Calculated properties

Formula	System	Theory	Remark	Transition-state destabilization relative to the clean surface, both energies referenced to the gas (positive = less stable) [eV]
reaction Ru(chd)(CO)3* → Ru(CO)3* + chd* on Ru(0001) precovered with 7.5 NH per nm²	1.59 nm² cell, chd: 1,3-cyclohexadiene	RPBE//rev-vdW-DF2	only an estimate, as no saddle converged; the clean surface's value is doubtful	0.33
reaction RhCp(CO)2* + O* → RhCp(CO)* + CO2* on Rh(111) precovered with 10.2 O per nm²	1.57 nm² cell	optB88-vdW//rev-vdW-DF2	the same calculation in rev-vdW-DF2 missed its lab check on clean surfaces' barriers; the clean surface's cell may differ in width	1.65
reaction AlH3(N(CH3)3)* → AlH2(N(CH3)3)* + H* on Al-terminated θ-CuAl2(001) precovered with 8.2 Cl per nm²	1.46 nm² cell	rev-vdW-DF2	this method missed its lab check on clean surfaces' barriers; the saddle has no imaginary mode on a rigid slab; the surface itself rearranges; the layer rearranges into a higher form than its reference, and a lower one may exist; it binds differently on the clean surface	-0.41
reaction Ir(MeCp)(cod)* → Ir(cyclo[CCH2CH2CHCHCH2CH2CH])(MeCp)* + H* on Ir(111) precovered with 0.6 (MeCp) per nm²	1.61 nm² cell, cod: 1,5-cyclooctadiene	rev-vdW-DF2	this method missed its lab check on clean surfaces' barriers; it binds differently on the clean surface; the clean surface's value is doubtful	0.37